When the band of the Hf-N stretch of N bonded to two C and Hf (mixed with the skeletal bend at N bonded to two C and Hf; the lower in wavenumber of 2 such; 2 modes per cell) at the reacting site before the step O-H* + O-Hf(NEtMe)3* → (O)2Hf(NEtMe)2* + HNEtMe (earlier: Hf(NEtMe)4 binds at O-H and loses NEtMe as HNEtMe) on OH-terminated amorphous SiO₂ (4.1 OH nm⁻²) (1.5 nm² cell) is calculated with r2SCAN+rVV10 (remark: one small patch, and a learned potential made the glass), the mean length of the bonds involved in the stretch is 2.045 Å, the Cartesian IFC between the bonded atoms in the bond direction is 17.2 eV/Å² and the proportion of the band due to the named motion is 36 %.